Computed values

Formula	Symmetry	Method	Remark	Compression modulus [GPa]
AlScYN$_3$	P3m1, no. 156	DFT (PBE)	-	190
Si4GeSn3	P2	GFN1-xTB (tight binding)	doubtful: this method may have relaxed the cell to another structure than the given one	69
GaIn$_4$P$_5$	Imm2, no. 44	PET-OMat-S (machine-learned potential)	-	61
GaY$_3$O$_6$	R3, no. 146	DFT (PBEsol)	-	152
GeSi$_9$	I$\bar{4}$m2, no. 119	DFT (PBEsol)	-	91
Mg$_2$SiGeO$_6$	R3, no. 146	DFT (PBE)	-	177
In3Al3SbP2As3	P31m	DFT (r2SCAN)	-	66
AlIn3N4	P-43m	r2SCAN+D3(BJ)	-	159
SiGeN$_2$O	P2$_1$, no. 4	DFT (r2SCAN)	-	103
Al$_2$GaInSb$_4$	P$\bar{4}$m2, no. 115	MACE-MPA-0+D3(BJ) (machine-learned potential)	-	55
Si$_3$GeC$_4$	P$\bar{4}$3m, no. 215	DFT (r2SCAN)	-	220
In$_2$TeS	P3m1, no. 156	PBE+D3(BJ)	-	26